{"compound": "trigonal C2SiTi", "space_group": "No. 156", "system": "substitutional P impurity at the C site (PC) (site 2 of 6), 1 out of 18", "method": "DFT-PBEsol", "net spin magnetic moment per cell [μ_B]": 1, "largest atomic spin magnetic moment [μ_B]": 0.113}
{"compound": "rhombohedral KPt2Se3", "space_group": "No. 166", "system": "substitutional Ir impurity at the Pt site (IrPt) (6-fold site), 1 out of 8", "method": "PW91", "remark": "doubtful", "net spin magnetic moment per cell [μ_B]": 0.398, "largest atomic spin magnetic moment [μ_B]": 0.120}
{"compound": "trigonal Al3Ga2InN6", "space_group": "No. 156", "system": "neutral Ga vacancy (VGa) (site 1 of 2), calculated in a cell of 36 atoms", "method": "DFT-PBEsol", "remark": "doubtful: the moment doesn't fit the electron count, so bands are partly filled on this k-mesh", "net spin magnetic moment per cell [μ_B]": 2.36, "largest atomic spin magnetic moment [μ_B]": 0.500}
{"compound": "triclinic FeHLiO5P", "space_group": "No. 2", "system": "neutral O vacancy (VO) (site 1 of 5), calculated in a cell of 36 atoms", "method": "DFT-PBE", "remark": "not the ground state; doubtful", "net spin magnetic moment per cell [μ_B]": 20}
{"compound": "F4V", "system": "substitutional Sc impurity at the vanadium site (Sc(V)) in a sheet, 1 out of 4", "method": "DFT-r2SCAN", "net spin magnetic moment per cell [μ_B]": 2, "largest atomic spin magnetic moment [μ_B]": 0.841}
{"compound": "Sn3SSe5", "system": "Bi substituting for Se (site 4 of 5) in a sheet, 1 in 15", "method": "vdW-DF2", "remark": "doubtful: the moment doesn't fit the electron count, so bands are partly filled on this k-mesh", "net spin magnetic moment per cell [μ_B]": 0.777, "largest atomic spin magnetic moment [μ_B]": 0.216}
{"compound": "trigonal ordered Zr0.5Ti0.5S2", "space_group": "No. 164", "system": "neutral S vacancy (VS) (next to 3 Zr), calculated in a cell of 24 atoms", "method": "PBE+rVV10L", "remark": "doubtful: the moment doesn't fit the electron count, so bands are partly filled on this k-mesh", "net spin magnetic moment per cell [μ_B]": 1.063, "largest atomic spin magnetic moment [μ_B]": 0.144}
{"compound": "alpha-Si3N4", "space_group": "P31c", "system": "neutral N vacancy (site 3 of 4), 28-atom cell", "method": "DFT-HSE06", "remark": "doubtful", "net spin magnetic moment per cell [μ_B]": 0.000, "largest atomic spin magnetic moment [μ_B]": 0.000}
{"compound": "tetragonal GeP2Zn", "space_group": "No. 115", "system": "neutral Zn vacancy (VZn), calculated in a cell of 32 atoms", "method": "DFT-PBEsol", "remark": "doubtful", "net spin magnetic moment per cell [μ_B]": 0.272, "largest atomic spin magnetic moment [μ_B]": 0.021}
{"compound": "trigonal MoSeTe", "space_group": "No. 156", "system": "substitutional Nb impurity at the Mo site (NbMo) (site 2 of 4), 8.33% Nb substitution", "method": "DFT-PBE", "remark": "doubtful", "net spin magnetic moment per cell [μ_B]": 0.000, "largest atomic spin magnetic moment [μ_B]": 0.000}
{"compound": "zinc-blende SZn", "space_group": "No. 216", "system": "substitutional In impurity at the Zn site (InZn), 1 out of 16", "method": "PBE+D3(BJ)", "net spin magnetic moment per cell [μ_B]": 0.926, "largest atomic spin magnetic moment [μ_B]": 0.428}
{"compound": "orthorhombic AsGa6P5", "space_group": "No. 25", "system": "neutral P vacancy (VP) (site 1 of 3), calculated in a cell of 24 atoms", "method": "MS2", "remark": "doubtful", "net spin magnetic moment per cell [μ_B]": 0.389, "largest atomic spin magnetic moment [μ_B]": 0.042}